Computed values

HSE06 predicts that CsO (caesium peroxide) (No. 64) (+0.75% uniaxial strain along [010]) has a calculated min. direct gap of 3.271 eV.